With MS-B86bl, we obtain for the neutral Ti vacancy (VTi) (site 2 of 2) in tetragonal HfTi3N4 in I4/mmm, No. 139 (32-atom cell) an average DOS within approximately ±0.4 eV of the Fermi level of 0.363 states/eV per atom. Calculations on substitutional Ti on the Al site (TiAl) in L21 Co2FeAl (1 in 8) with DFT (r2SCAN) (remark: doubtful) yield an average DOS within approximately ±0.4 eV of the Fermi level of 0.288 states/eV per atom, an electron spin polarization in an energy window around E_F of 27.84 %, a total spin moment m_s of the cell of 41 μ_B and a largest on-site spin moment of 3.015 μ_B. Calculations on a tetragonal HfTa5Mo4(110) slab in P4/mmm, No. 123 (9.1 Å film) with SevenNet-l3i5 (machine-learned potential) yield a surface energy γ of 2.08 J/m². With DFT (PBEsol), we obtain for a neutral H interstitial in NaCaIrH6 in F-43m (72-atom cell) (remark: doubtful) a total spin moment m_s of the cell of 0.206 μ_B and a largest on-site spin moment of 0.009 μ_B. With optB86b-vdW, we obtain for a sheet of Bi3Sb3S2Te7 in P1 (1 layer) a calculated energy band gap of 0.96 eV. With SCAN, we obtain for monoclinic Mg2PtAg2Pd in Pm, No. 6 an average DOS within approximately ±0.4 eV of the Fermi level of 0.291 states/eV per atom. Calculations on the (101) surface of Pt5Zn4Ga in P4/mmm (5.6 Å film) with hybrid DFT (HSE06) yield an average DOS within approximately ±0.2 eV of the Fermi level of 0.239 states/eV per atom. Calculations on substitutional Co on the In site (CoIn) in cubic spinel CdIn2O4 (25% Co) with hybrid DFT (HSE06) yield a calculated max. energy gap near E_F of 2.775 eV and a calculated E_LUMO − E_HOMO of 2.775 eV. Calculations on a tetragonal Na2TlPS4(100) slab in I-42m, No. 121 (10.6 Å film) with DFT (r2SCAN) yield a surface energy γ of 0.31 J/m². With hybrid DFT (HSE06), we obtain for a tetragonal Ca5Mg4Y(110) slab in P4/mmm, No. 123 (5.5 Å film) (remark: doubtful) an average DOS within approximately ±0.2 eV of the Fermi level of 0.771 states/eV per atom. With DFT (PBEsol), we obtain for tetragonal CdZn4Te5 in I-4, No. 82 an elastic Debye temperature θ_D of 209.5 K. Calculations on Mg2PbMnO6 in R3 with DFT (r2SCAN) yield an electron band mass of 0.88 m₀. Calculations on Te substituting for P in Cs2PSe5 in P-1 (1 in 4) with r2SCAN+D3(BJ) yield a total spin moment m_s of the cell of 1 μ_B and a largest on-site spin moment of 0.237 μ_B. With hybrid DFT (HSE06), we obtain for MgCu2-type LaAl2 an average DOS within approximately ±0.4 eV of the Fermi level of 0.470 states/eV per atom. Calculations on O substituting for N in Hf2ZrCN2 in C2/m (1 in 10) with HSE12s yield an average DOS within approximately ±0.4 eV of the Fermi level of 0.224 states/eV per atom. With r2SCAN+SOC, we obtain for substitutional Si on the C site (SiC) (site 2 of 2) in orthorhombic HfTi7C2N2 in Pmm2, No. 25 (1 in 8) an average DOS within approximately ±0.4 eV of the Fermi level of 0.532 states/eV per atom. With BEEF-vdW, we obtain for tetragonal Ta3Co2Cu in P4/mmm, No. 123 a calculated energy band gap of 0.00 eV. Calculations on an orthorhombic V2FeGa(110) slab in Ama2, No. 40 (3.7 Å film) with DFT (PBEsol) yield a workfunction of 4.39 eV. Calculations on an orthorhombic Ba2IrPdIn4(010) slab in Amm2, No. 38 (4.5 Å film) with DFT (PBEsol) yield a workfunction of 2.80 eV. With DFT (r2SCAN), we obtain for a neutral Si interstitial (Si_i) in tetragonal SnSi2As4 in P-42m, No. 111 (28-atom cell) a maximum atomic displacement in the host lattice of 1.806 Å. With DFT (r2SCAN), we obtain for the neutral Na vacancy (VNa) in rhombohedral NaICl2 in R-3m, No. 166 (28-atom cell, from the pure elements) a ΔE_f of 3.84 eV. With hybrid DFT (HSE06), we obtain for Be2Mg4TeSe2S3 in Cm a density ρ of 3.068 g/cm^3, an avg. NN distance r_NN of 2.361 Å, a lattice constant a of 20.92 Å, a unit-cell parameter b of 3.962 Å, a lattice constant c of 6.861 Å and a lattice angle β of the conventional cell of 108.9 °. Calculations on Er substituting for Ti in C54 TiSi2 in Fddd (1 in 12) with DFT (PBEsol) yield an average DOS within approximately ±0.4 eV of the Fermi level of 0.533 states/eV per atom, an electron spin polarization in an energy window around E_F of -24.21 %, a total spin moment m_s of the cell of 2.73 μ_B and a largest on-site spin moment of 2.691 μ_B. Calculations on a neutral S-on-Pt antisite (SPt) (site 2 of 2) in monoclinic TiSnPt2S8 in P2/m, No. 10 (24-atom cell) with r2SCAN+rVV10 yield a calculated E_LUMO − E_HOMO of 0.000 eV.